Zr2Hf2C (C2/m) by r²SCAN => volume 19.2 Å³ per atom